With r2SCAN and HSE06, we obtain for Nb3Ba7O15 (P1) (remark: signs depend on the cell's orientation) a piezoelectric stress coefficient (e21) of -0.03 C/m², a piezoelectric stress coefficient (e22) of 0.00 C/m², a piezoelectric stress coefficient (e23) of 0.07 C/m², a piezoelectric stress coefficient (e24) of 0.03 C/m², a piezoelectric stress coefficient (e25) of 0.05 C/m² and a piezoelectric stress coefficient (e26) of -0.30 C/m². Calculations on TaSb3O8 (Pc) with r2SCAN meta-GGA (remark: signs depend on the cell's orientation) yield a piezoelectric stress coefficient (e31) of 1.95 C/m², a piezoelectric stress coefficient (e32) of 0.82 C/m², a piezoelectric stress coefficient (e33) of 0.33 C/m² and a piezoelectric stress coefficient (e35) of 0.03 C/m².